Computed values

* dissociation of adsorbed HCOOH to adsorbed HCOO and H on Ir(111) with 3.1 preadsorbed acetylacetonate ligands per nm², 1.61 nm² cell, acac: acetylacetonate: RPBE//rev-vdW-DF2 (remark: the layer has a lower arrangement that the search missed; counts from the reactant's rearranged layer; the top may be too high, as its layer is in a higher form than the reactant's; the search may have missed a lower arrangement of the layer; any barrier to entering the layer is left out) transition-state energy relative to the gas-phase reactant 1.71 eV
* Ti3AlC(001)/m-HfO2(001)/Ti3AlC(001) MIM structure, Hf atom (bonded to 1 N at 2.06 Å and 5 O at 2.09 to 2.41 Å; bonded to the added N; 2.9 Å into the monoclinic HfO2(001) from the electrode's outer plane) at N on O's site (1.7 Å into the monoclinic HfO2(001) from the electrode's outer plane) in a stack: r²SCAN (remark: one small model of the interface; atoms move off their sites; the stack's own moments are left out) topological (Bader) charge of Hf in the ground state 2.39 e, electron gain Δn at the core-hole site (bands within ~1 eV of EF) 0.58
* interface-adjacent H interstitial in the Si3N4/GaN(1-100) heterostructure, 2.2 Å into the GaN layer from interface 2, coordination 1 N (q = +1) and 3 Ga (q = -1): HISS (remark: one site in one model; shallow levels aren't counted; its rebonding leaves an atom further out short of a bond) stable charge state q at EF = EV (GaN) 1 e, stable charge state at the CBM of GaN -1 e
* erbium-doped HfO2 in the polar Pca2_1 phase, Er on 6.25% of cation sites with compensating V_O on 1.56% of O sites, (111)-oriented film at +2% biaxial strain, single Hf30Er2O63 special quasirandom structure, lowest unconstrained polarization-switching path found for 32 formula units: HSE06 on r²SCAN+rVV10 geometries (remark: not checked against measurements; the saddle is unconfirmed) switching barrier Eb 26.8 meV per formula unit
* gaseous GeCl4(NH3), name: amminetetrachlorogermanium: CCSD(T)//ωB97X-D3(BJ) (remark: not checked against measurements; DFT may falsely share the charge between the ion's pieces) adiabatic ionization energy (cation is a weakly bound complex of fragments) 9.64 eV
* otherwise clean Si(001)-2×1, strained by −3.0% in its plane, reaction SiH3* → SiH2* + H* (decomposition of an adsorbed fragment; the group's H moves to a surface Si atom that is three or more bonds from its site, and its Si atom bonds to a surface Si atom that is two bonds from its site) at the two atoms of one dimer (Si-SiH3 and Si-H), 2.22 nm² cell: transition-state theory on rev-vdW-DF2//r²SCAN+rVV10 (remark: r2SCAN+rVV10 missed its lab check on barriers; a state with two lone dangling bonds may have a lower, spin-polarized form) log10 k (k in s⁻¹) at 400 °C 5.1, log10 k (k in s⁻¹) at 600 °C 6.6, log10 k (k in s⁻¹) at 800 °C 7.6, log10 k (k in s⁻¹) at 1000 °C 8.2
* non-polar orthorhombic (Pbcn) Hf0.5Zr0.5O2 with Ge on 3.12% of the cation sites and Ti on 3.12% of the cation sites, stress-free, one quasi-random Hf15Zr15GeTiO64 cell: r²SCAN+rVV10 mean Bader net atomic charge on germanium 2.56 e, mean Bader net atomic charge on hafnium 2.74 e, mean Bader net atomic charge on zirconium 2.70 e, mean Bader net atomic charge on titanium 2.38 e, mean Bader net atomic charge on oxygen -1.35 e
* Ru (space group P6_3/mmc, No. 194), Mg_Ru-O_i pair, supercell size: 96 sites: RPBE on rescaled r²SCAN geometries (remark: not checked against measurements) binding energy of the lowest-energy configuration found (positive = attractive) 1.017 eV
* homogeneous gas-phase protolytic reaction between MoO2(OH)Br and H2O producing MoO2(OH)2 and HBr: ωB97X-D3(BJ) ΔrS(298 K, 1 bar) -10.0 J/(mol K), zero-point vibrational energy contribution to the heat of reaction -8.0 kJ/mol
* bilayer of GaSe-type In2SSe (S-In-In-Se from the bottom) in AbbA CbbC stacking, stacking sequence read from the bottom up, capital letters denote anions: DFT-LDA (remark: not checked against measurements) energy relative to AbbA BaaB stacking -4.44 meV per unit cell, interlayer spacing d (between the facing atomic planes) 2.765 Å, electrostatic potential offset between vacuum plateaus (top minus bottom) 336.7 mV, interlayer shear mode of rigid layers 16.8 1/cm, rigid-layer LBM frequency 24.6 1/cm
* monoclinic ZrO2 (space group P2_1/c, No. 14), arsenic substituting for oxygen, O site in a shell of 3 Zr, mean radius 2.09 Å, charge states +7 and +6 with net moments of 0 μB and 1 μB respectively: HISS (remark: it has rearranged away from the named sites; one charge is never the lowest (negative U); an unsure charge correction; such values missed their lab check) classical (Franck-Condon) emission energy for radiative electron capture at charge +7 0.89 eV, vertical photoionisation energy for electron release from charge state +6 5.59 eV
* free-standing hexagonal BN monolayer with one B atom replaced by Mn: rev-vdW-DF2 (remark: depends on the cell's size; a lower bound, as the guest's own compounds aren't counted; not checked against measurements) formation energy E_f of the neutral defect in the B-rich limit, relative to alpha-Mn 5.72 eV, formation energy E_f of the neutral defect in the N-rich limit, relative to alpha-Mn 3.17 eV
* one Zr adatom on bare α-quartz SiO2(0001) with a siloxane-closed (Si–O–Si) termination: transition-state theory on r²SCAN+rVV10 (remark: this method missed its lab check on barriers; the search for paths was incomplete) Γ_hop per path in the second easiest direction at 25 °C 7.2e+09 s⁻¹, Γ_hop per path in the second easiest direction at 100 °C 2.4e+10 s⁻¹, Γ_hop per path in the second easiest direction at 250 °C 9.6e+10 s⁻¹
* bilayer of WSiGeN4 (N-Si-N-W-N-Ge-N from the bottom) on WSiGeN4 (N-Ge-N-W-N-Si-N from the bottom) sliding from AbBcBbA BaAcAaB to AbBcBbA CbBaBbC stacking, stacking sequence read from the bottom up, capital letters denote anions: rev-vdW-DF2 (remark: not checked against measurements) in-plane lattice parameter a constrained to the monolayer value 2.959 Å, peak interlayer shear stress (out of AbBcBbA BaAcAaB stacking) 1320 MPa
* amorphous indium gallium zinc oxide with an atomic ratio of In:Ga:Zn = 1:1:4, Zn atom (bonded to 4 O; 3.70 Å from the defect) at an O vacancy holding two H (charge +2; as one H on metal and a hydroxyl; the missing O was bonded to 1 In, 1 Ga and 2 Zn; nearest metals Ga at 1.9 Å, Zn at 2.0 Å, In at 2.6 Å, Ga at 3.3 Å and Zn at 3.5 Å): r²SCAN (remark: not checked against measurements; a learned potential made the glass; the structure isn't a minimum in HSE06; without the cell's charged background, about 0.2 eV higher per unit of positive charge; with the core hole its sign may differ) ΔEB(Zn 1s, initial state) with respect to the pristine-film Zn average 0.24 eV, initial-state ΔBE(Zn 1s) vs. the same atom without the defect 0.24 eV
* amorphous indium gallium zinc oxide with an atomic ratio of In:Ga:Zn = 2:1:1, O atom (bonded to 4 In at 2.12 to 2.24 Å), quenched structure 8, no defects: LAK on r²SCAN geometries (remark: such values missed their lab check; a learned potential made the glass) ¹⁷O QCC (C_Q) -2.29 MHz
* non-crystalline Ga-Zn oxide of metal composition Ga:Zn = 5:1, O atom (of a hydroxyl; neighbours Ga at 1.92 Å (which has 4 O), Ga at 2.17 Å (5 O); H at 0.974 Å; 0.97 Å from the defect) at interstitial H (charge -1; as a hydroxyl; nearest metals Ga at 2.5 Å, Ga at 2.8 Å, Ga at 2.8 Å, Ga at 2.8 Å and Zn at 3.2 Å): HSE06 on r²SCAN geometries (remark: such values missed their lab check; a learned potential made the glass; metals trap two of the electrons) ¹⁷O QCC (C_Q) 7.41 MHz, η (EFG) 0.72
* the reaction SiH2I2* → SiH2I* + I* on Ni/Si-terminated NiSi(111) precovered with 5.2 I per nm², 1.16 nm² cell: harmonic transition-state theory on r²SCAN+rVV10//rev-vdW-DF2 (remark: the same calculation in rev-vdW-DF2 missed its lab check on clean surfaces' barriers; it may split as it lands; the surface itself rearranges) lg(k_fwd/s⁻¹) at 200 °C -5.8, lg(k_fwd/s⁻¹) at 300 °C -2.7, lg(k_fwd/s⁻¹) at 400 °C -0.5
* C2H2* on Al-terminated θ-CuAl2(001) with 5.5 N* per nm² already present, cell cross-section 1.46 nm^2: rev-vdW-DF2 (remark: the surface itself rearranges; the layer rearranges into a higher form than its reference, and a lower one may exist; an adsorbed state may be short-lived) shortest C–Al bond length between adsorbate and surface 2.00 Å, longest C-H bond length in the adsorbate 1.11 Å, C-C bond length of the adsorbed species 1.39 Å
* AlRu (space group Pm-3m, No. 221), random distribution of Ge on the Al sublattice, defect-to-lattice-site ratio 11.8:100, corresponding to 24% of the aluminum positions: GGA-PBEsol typical Ge–Ge nearest-neighbor distance 3.08 Å, typical distance d(Ge–Al) to the closest Al atom 2.97 Å, typical distance d(Ge–Ru) to the closest Ru atom 2.53 Å, typical Al–Al nearest-neighbor distance 2.93 Å, typical distance d(Al–Ru) to the closest Ru atom 2.56 Å, typical Ru–Ru nearest-neighbor distance 2.94 Å
* the aqueous cleavage of the Si-Si bond of Si(OH)3-SiH2CH3 (a cluster model of carbon-doped silicon) by HF, 3 further explicit waters, etchant at 1 mol/L, associative path: LC-ωPBE-D3(BJ)/SMD//B3LYP-D4 (remark: this method missed its lab check) Gibbs free energy barrier at 25 °C (largest rise from the reactants or any preceding minimum) 121.5 kJ/mol, log10(k_Eyring/s⁻¹) per bond at 25 °C with 1 mol/L etchant -8.5
* S penetration into Nb(110), 1.6 S/nm², most stable site at depth ≤ 2.15 Å → most stable site at 2.15–4.3 Å depth: r²SCAN+rVV10 on rescaled rev-vdW-DF2 geometries (remark: not checked against measurements; a host atom moved far off its site) energy barrier for the entire pathway, neglecting zero-point vibrational energy 2.00 eV
* ferroelectric NbLiO3, gadolinium substituting for niobium: HSE (remark: a further charge may be stable) highest stable charge q 4 e, lowest thermodynamically stable charge state -2 e
* ordered In0.125Al0.875N (space group Cm, No. 8), lithium substituting for indium, ordered alloy: r²SCAN with HSE06 band edges + a polaron self-interaction correction (remark: an unsure finite-size correction; the host's gap may be too narrow) double acceptor level (1−/2−) above Ev 2.12 eV, double acceptor level (1−/2−) below Ec 2.41 eV
* MgO (space group Fm-3m, No. 225), gallium substituting for magnesium neighboring a vacant oxygen site, lowest-energy structure taken separately for each charge: HSE (remark: not checked against measurements) defect relaxation volume in charge state -1 at EF = E_VBM 14.6 Å³, defect relaxation volume in charge state -1 at EF = E_CBM 4.3 Å³, minimum dE_f/dε over defect orientations for biaxial tensile strain in the (001) plane, q = -1, EF at the VBM -240 meV/%, upper bound over defect orientations of the formation energy change per unit tensile biaxial strain in the (001) plane, charge -1, Fermi level at VBM -190 meV/%, rate of change of the formation energy with uniaxial-stress tensile strain along [110], q = -1, Fermi energy at the valence band edge, lowest value over orientations -115 meV/%, max ∂E_form/∂ε for [110] uniaxial stress, tension positive, maximum taken over orientations, charge state q = -1, εF = VBM -91 meV/%
* short-circuited TiN(111)/Hf0.5Zr0.5O2(001)/TiN(111) capacitor with a polar Pca2_1 film and Ti-terminated electrodes, 8 cation planes thick, ordered alloy, rock-salt TiN strained to fit the film, abrupt single-domain model, polarization counted from cubic fluorite, polarized from bottom to top, with one added H atom between cation planes 7 and 8 from the bottom, one per 79 Å², neutral cell, planes counted from the interface that the polarization points away from: r²SCAN+rVV10 (remark: not checked against measurements; the film became distorted at an interface) band shift ΔE in cation layer 7 (defective minus pristine, Fermi levels aligned) 0.14 eV, band shift ΔE in cation layer 8 (defective minus pristine, Fermi levels aligned) 0.05 eV
* HfF4(-111), ligand transfer F* + Si(CH3)4 → CH3* + SiF(CH3)3, which hands CH3 to a top Hf atom (originally bonded to 6 F), 1.78 nm² cell: r²SCAN+rVV10 TS Bader partial charge on the reacting Hf atom 2.82 e, TS Bader partial charge on the reacting F atom -0.81 e, TS Bader partial charge on the reacting Si atom 2.89 e, TS Bader partial charge on the reacting C atom -0.60 e
* bare (0001) surface of hexagonal La2O3, ligand transfer O* + SOCl2 → O-SOCl* + Cl*, which hands Cl to a top La atom (originally bonded to 6 O), 1.20 nm^2 surface supercell: RPBE//r²SCAN+rVV10 (remark: not checked against measurements; the ligand ends on another atom) reaction energy relative to the separated reactants, at the most favorable site found -1.48 eV
* 4H-SiC (space group P6_3mc, No. 186), nitrogen substituting for carbon neighboring a vacant silicon site, at the h site of C and the k site of Si, spin moment 2 μB in charge state -1 and 1 μB in charge state -2: r²SCAN (remark: this method missed its lab check) double acceptor level (1−/2−) above Ev 1.95 eV, double acceptor level (1−/2−) below Ec 0.66 eV
* bare TiO2(110) in the rutile structure, ordered monolayer of the sulfonic acid C18H38O3S (R-SO3H → RSO3* + H*, R = octadecyl, H* on a surface anion), Γ = 5.23 molecules nm⁻², 2/cell: r²SCAN+rVV10 on rev-vdW-DF2 geometries (remark: not checked against measurements; sensitive to the slab's thickness; not every molecule is bonded to the surface; protons moved, so the layer isn't quite the equation's product) monolayer formation energy per molecule from the uncoated substrate and the vapor (negative values favorable) -3.14 eV
* amorphous InGaZnO4 with 6.9 OH per nm², band of the umbrella of SiH3 bonded to O (mixed with the antisymmetric deformation of SiH3 bonded to O; one mode per cell) at the reacting site after the step O-H* + SiH3(NiPr2) → O-SiH3* + HNiPr2, 1.2 nm² cell: rev-vdW-DF2 (remark: such values missed their lab check in r2SCAN+rVV10; one small patch, and a learned potential made the glass; the product may have lower forms) harmonic frequency 946 1/cm
* clean m-HfO2(001), surface Hf atom (bonded to 4 O, and to 2 O of the adsorbate; 0.8 Å below the adsorbate-free surface's top heavy atom) beside intact adsorbed Mo(CO)6, adsorbed at an areal density of 0.95/nm²: r²SCAN ΔSCF on r²SCAN+rVV10 geometries (remark: its lab check passed, but had no case like this; the surface is metastable, as it has a lower form; a bond of the surface opens; less sure, as electrons probably drifted into a level that the hole pulls down; less sure for a transition metal in a compound) Hf 4f7/2 BE shift from the substrate signal 0.15 eV, final-state contribution to the Hf 4f7/2 core-level shift relative to the substrate peak 0.01 eV